TiRh$_{4}$Zn$_{2}$Al (space group P4/mmm); r2SCAN; formation energy -0.87 eV per atom
La$_{2}$CoNi (space group P$\bar{3}$m1), SL with (m, n) = (1, 1); PBEsol; formation energy -0.18 eV per atom
Ta6WIr5 (space group Cmmm); SevenNet-0 (machine-learned potential); formation energy -0.49 eV per atom
GaInO2 (space group R-3m); SevenNet-l3i5 (machine-learned potential); formation energy -1.21 eV per atom
SrPd2GaSi (space group P4/nmm); optB88-vdW (remark: doubtful: it includes the strain energy of another functional's geometry); formation energy -0.74 eV per atom
ordered In$_{0.5}$Ga$_{0.25}$Al$_{0.25}$Sb$_{0.5}$As$_{0.5}$ (space group Cm), SL with (m, n) = (2, 2); LDA; formation energy -0.19 eV per atom
TiVN$_{2}$ (space group R$\bar{3}$m), SL with (m, n) = (1, 1); PBEsol; formation energy -1.58 eV per atom
Sc$_{2}$GaS (space group P6$_{3}$/mmc); PBEsol; formation energy -1.28 eV per atom
ordered MnRhCoAl$_{0.5}$Ga$_{0.5}$ (space group P$\bar{4}$m2), SL with (m, n) = (2, 2); LDA; formation energy -0.35 eV per atom
HfTiO (space group P2/c), 2 + 2 superlattice; TPSS (remark: doubtful: it includes the strain energy of another functional's geometry); formation energy -1.81 eV per atom
ZrSeHI, nanosheet; rev-vdW-DF2; formation energy -1.06 eV per atom
Y$_{2}$SeSF$_{2}$ (space group P2/m), SL with (m, n) = (1, 1); HSE06; formation energy -3.13 eV per atom
Sr4SbBiO (space group I4mm); r2SCAN (remark: doubtful: two programs disagree under PBEsol); formation energy -1.78 eV per atom
UCo$_{4}$Sn (space group F$\bar{4}$3m); HSE06 (remark: doubtful: it includes the strain energy of another functional's geometry); formation energy 0.34 eV per atom
Pt$_{4}$CuAuIn$_{2}$ (space group P4/nmm), SL with (m, n) = (2, 2); TM (remark: doubtful: it includes the strain energy of another functional's geometry); formation energy -0.36 eV per atom
ordered ZrTe$_{0.25}$S$_{0.25}$Se$_{1.5}$ (space group Pm); revTPSS (remark: doubtful: it includes the strain energy of another functional's geometry); formation energy -1.36 eV per atom
Sr$_{2}$CdSi (space group Amm2); r2SCAN-L; formation energy -0.35 eV per atom
UCo$_{2}$Pt$_{2}$Sn (space group P$\bar{4}$m2), SL with (m, n) = (2, 2); PET-OMat-S (machine-learned potential); formation energy -0.32 eV per atom
Zr$_{6}$FeSe$_{2}$ (space group P$\bar{6}$2m); MACE-MPA-0 (machine-learned potential); formation energy -0.67 eV per atom
AuCu2S2 (space group I4/mmm); PET-OMat-S (machine-learned potential); formation energy -0.06 eV per atom
FeCl2, sheet; PET-OMat-S (machine-learned potential) (remark: doubtful: it includes the strain energy of another functional's geometry); formation energy -0.90 eV per atom
ZrSnSi$_{2}$O$_{8}$ (space group I$\bar{4}$), SL with (m, n) = (1, 1); AM05; formation energy -2.64 eV per atom
Cu3AsSe2S2 (space group Cmm2), 1 + 1 superlattice; HSE06 (remark: doubtful: it includes the strain energy of another functional's geometry); formation energy -0.22 eV per atom
ordered ZnTe$_{0.25}$S$_{0.25}$Se$_{0.5}$ (space group P222$_{1}$), SL with (m, n) = (2, 2); MS0 (remark: doubtful: it includes the strain energy of another functional's geometry); formation energy -0.63 eV per atom